Simulation summary

crystal & system & functional & remark & shortest bond length Si-Co [Å] & longest bond length Si-Co [Å] & bond length Si-C (to the adsorbate) [Å] \\
\hline
clean CoSi2(111) surface with Si–Co–Si trilayer termination & surface Si atom (bonded to 3 Co, and to C of the adsorbate; 0.2 Å above the adsorbate-free surface's top heavy atom) beside intact adsorbed CF, adsorbed at an areal density of 0.91/nm² & r²SCAN+rVV10 & at best metastable, as a reacted form is lower; a bond of the surface opens & 2.34 & 2.38 & 2.01 \\